self-trapped holes (a peroxide at charge +2) in amorphous InGaZnO4, on atoms within a few Å of an O site at the top of the valence band, originally bonded to Zn at 1.95 Å, Ga at 1.95 Å, Zn at 2.00 Å, In at 2.17 Å by DD-PBE0 (remark: a learned potential made the glass; not checked against measurements, and a related check on crystals missed; one site in one model) -> (2+/0) charge transition level below the CBM 2.26 eV, (2+/0) charge transition level above the VBM 1.03 eV